DFT results

* GaAs, H migration by the interstitial mechanism, zinc-blende, charge -1: RPA+ on r2SCAN's orbitals barrier to long-range migration in 3D 0.98 eV
* MgGa2SiAs4 [I-42m], arsenic vacancy defect, growth conditions giving the lowest defect formation energy: r2SCAN with HSE06 band edges charge-state +3 formation energy (E_F at the VB maximum) 2.08 eV, charge-state +2 formation energy (E_F at the VB maximum) 2.06 eV, charge-state +1 formation energy (E_F at the VB maximum) 1.94 eV, charge-state 0 formation energy (E_F at the VB maximum) 2.79 eV, charge-state -1 formation energy (E_F at the VB maximum) 3.71 eV, charge-state -2 formation energy (E_F at the VB maximum) 5.20 eV
* BiIn2GaS6 [P21/m]: r2SCAN+rVV10 E_exf (unrelaxed layer) 94.5 meV Å⁻², basal spacing of the crystal 9.98 Å, shortest interlayer contact distance d_min 3.11 Å
* Cs2RbCo(CN)6 [P21/c], (001) surface, top layer a half layer of Cs2N2, then C, from the bulk band edges: HSE06 hybrid DFT VBM depth below vacuum 7.7 eV
* CaGe(BO3)2 [R-3], Al on Ge's site: r2SCAN with HSE06 band edges (remark: further charges may be stable) FWHM at 300 K of the luminescence from electron capture by a centre of charge 0 0.86 eV
* Y2Mg17 [R-3m], (01-12) surface, ending in Mg (out of 3 Mg) over 3 Mg and 3 Mg: r2SCAN meta-GGA E_vac − E_F 3.7 eV
* Rh4In3Ga [P4/mmm], (001) surface, ending in half a plane of In over Rh: r2SCAN meta-GGA E_vac − E_F 3.9 eV
* Zn2SiO5 [Imm2], (110) surface, top layer a half layer of O, then ZnO: r2SCAN meta-GGA mean specific surface energy 1.05 J m⁻², mean direction-averaged surface stress (tensile positive) -0.3 N/m
* AgCd [Pm-3m], neutral silver vacancy defect, Ag-rich: r2SCAN meta-GGA formation energy before geometry optimization 0.54 eV, variation of the total magnetic moment 0.0 μ_B
* Cu2CdGeTe2Se2 [Fmm2], F on Te's site, in the growth that favours it most: r2SCAN+rVV10 with HSE06 band edges charge-state +1 formation energy (E_F at the VB maximum) 1.15 eV, charge-state -1 formation energy (E_F at the VB maximum) 1.74 eV
* CaFeGaO4 [Cmcm], (010) surface, top layer a half layer of O, then FeGa: r2SCAN+U surface energy per unit area 0.7 J m⁻²
* stannite copper iron tin sulphide, (101) surface, top layer a half layer of Sn, then S: r2SCAN meta-GGA lowest empty surface level below the bottom of the conduction band 0.19 eV, average surface stress (f_xx + f_yy)/2 (positive in tension) 0.5 N/m